Computed values

With ωB97X-D3(BJ), we obtain for the reactant complex of the gas-phase reaction Si(CH3)3(NHSi(CH3)3) + Si(NH2)(OSiH3)3 → Si(CH3)3(NHSi(OSiH3)3) + Si(CH3)3(NH2) (singlet; second reactant: a molecular model of an amino group on oxide; surface modeled: silicon oxynitride) a r(H–N) for the bond made in the reaction of 2.22 angstrom and a Mayer bond order of the H–N bond formed in the reaction of 0.04. Calculations on the product complex of the gas-phase reaction Si(CH3)2(N(CH3)2)2 + cyclo[NHSiH2NHSiH2] → Si(CH3)2(N(CH3)2)(cyclo[NSiH2NHSiH2]) + HN(CH3)2 (singlet; second reactant: a molecular model of a silazane ring of two Si; surface modeled: silicon nitride) with ωB97X-D3(BJ) yield a r(H–N) for the bond made in the reaction of 1.03 angstrom and a Mayer bond order of the H–N bond formed in the reaction of 0.91. With ωB97X-D3(BJ), we obtain for the transition state of the gas-phase reaction HN(CH3)2 + Si(OH)3(Si(OH)3) → SiH(OH)3 + Si(OH)3(N(CH3)2) (singlet path, step 1 of 2; second reactant: a molecular model of an oxygen vacancy, which is an Si-Si bond; surface modeled: silica) a H-N internuclear distance for the bond broken in going from reactants to products of 1.03 angstrom, a H–N Mayer BO (bond cleaved in the reaction) of 0.88, a Si···Si separation for the bond broken by the reaction of 3.00 angstrom, a Mayer bond order of the Si-Si bond cleaved in the reaction of 0.47, a r(H–Si) for the bond made in the reaction of 2.51 angstrom and a Mayer bond order of the H–Si bond formed in the reaction of 0.00. Calculations on the gas-phase protolysis MnCp2 + N2H4 → Mn(NH2NH)Cp + CpH with ωB97X-D3(BJ) yield a R_H–N (reacting bond in reactant 2) of 1.02 angstrom and a second-reactant Mayer bond order for the H–N bond that undergoes reaction of 0.99. Calculations on the transition state of the gas-phase protolysis Mo(N(CH3)2)4 + CH3OH → Mo(N(CH3)2)3(CH3O) + HN(CH3)2 (singlet path) with ωB97X-D3(BJ) yield a bond-forming H···N distance of 1.24 angstrom and a Mayer bond order of the forming H-N bond of 0.48. Calculations on the transition state of the gas-phase protolysis Rh(Me-amd)(CO)2 + HCl → RhCl(CO)2 + HMe-amd (singlet path; HMe-amd: N,N'-dimethylacetamidine, Me-amd: N,N'-dimethylacetamidinate) with ωB97X-D3(BJ) yield a bond-forming H···N distance of 1.16 angstrom and a Mayer bond order of the forming H-N bond of 0.54. With ωB97X-D3(BJ), we obtain for the transition state of the gas-phase reaction Ru(cymene) + Si(NH2)4 → RuH(NHSi(NH2)3)(cymene) (singlet path; second reactant: a molecular model of an amino group; surface modeled: silicon nitride; cymene: p-cymene) (remark: another of the model's groups binds in the highest saddle, which may lie too low) a breaking H–N bond length of 1.31 angstrom, a MBO of the breaking H–N bond of 0.37, a bond-forming Ru···H distance of 1.67 angstrom, a Mayer bond order of the forming Ru-H bond of 0.59, a bond-forming Ru···N distance of 2.19 angstrom and a Mayer bond order of the forming Ru-N bond of 0.39. With ωB97X-D3(BJ), we obtain for the reactant complex of the gas-phase protolysis Rh(Me-amd)(CO)2 + HCl → RhCl(CO)2 + HMe-amd (singlet; HMe-amd: N,N'-dimethylacetamidine, Me-amd: N,N'-dimethylacetamidinate) a r(H–N) for the bond made in the reaction of 1.72 angstrom and a Mayer bond order of the H–N bond formed in the reaction of 0.06.